Computed values

1. interface of Al<sub>0.6875</sub>Ga<sub>0.3125</sub>N with In<sub>0.0625</sub>Al<sub>0.9375</sub>N grown on AlN(0001): HSE06 + spin-orbit coupling (remark: this method failed a lab check: barrier for holes) band offset VBM(Al<sub>0.6875</sub>Ga<sub>0.3125</sub>N) − VBM(In<sub>0.0625</sub>Al<sub>0.9375</sub>N) 0.086 eV